Simulation summary

MnNi5 (P4/mmm) by DFT-r2SCAN => ρλ along the worst axis 35.0 ×10⁻¹⁶ Ω m², spin polarization of the current 5 %
Y2RhSe (Cmcm) by DFT-r2SCAN => ρλ along the worst axis 55.6 ×10⁻¹⁶ Ω m²
Nb$_4$InC$_2$N (P$\bar{6}$m2, No. 187) by DFT-r2SCAN => ρλ along the worst axis 31.2 ×10⁻¹⁶ Ω m²
Y2NiIr2 (Immm) by DFT-r2SCAN => ρλ along the worst axis 27.9 ×10⁻¹⁶ Ω m²
Mg$_6$GaSn$_2$ (Immm, No. 71) by DFT-r2SCAN => ρλ along the worst axis 28.7 ×10⁻¹⁶ Ω m²
Sc$_9$Al$_3$O$_2$ (P$\bar{3}$m1, No. 164) by DFT-r2SCAN => ρλ along the worst axis 32.3 ×10⁻¹⁶ Ω m², spin polarization of the current 8 %
Sc8Ge3PSe4 (R-3m) by DFT-r2SCAN => ρλ along the worst axis 37.5 ×10⁻¹⁶ Ω m²
HfRuAl (P$\bar{6}$2m, No. 189) by DFT-r2SCAN => ρλ along the worst axis 16.7 ×10⁻¹⁶ Ω m²
Li5Cr2N5 (P-1) by DFT-r2SCAN => ρλ along the worst axis 611 ×10⁻¹⁶ Ω m², spin polarization of the current 100 %
BaAu$_2$Ga$_6$ (P4/mmm, No. 123) by DFT-r2SCAN => ρλ along the worst axis 27.8 ×10⁻¹⁶ Ω m²
DyIr3B2 (P6/mmm) by DFT-r2SCAN => ρλ along the worst axis 25.6 ×10⁻¹⁶ Ω m²
V2MoCo (P4/mmm) by DFT-r2SCAN => ρλ along the worst axis 11.8 ×10⁻¹⁶ Ω m², spin polarization of the current 9 %
Co$_2$Ge$_3$ (C2/c, No. 15) by DFT-r2SCAN => ρλ along the worst axis 54.1 ×10⁻¹⁶ Ω m², spin polarization of the current -9 %
La$_6$NiRhIr$_2$ (R3, No. 146) by DFT-r2SCAN => ρλ along the worst axis 28.8 ×10⁻¹⁶ Ω m²
La2IrZn3Ge4 (P-4m2) by DFT-r2SCAN => ρλ along the worst axis 24.0 ×10⁻¹⁶ Ω m²
Ir$_3$Si (I4/mcm, No. 140) by DFT-r2SCAN => ρλ along the worst axis 20.0 ×10⁻¹⁶ Ω m²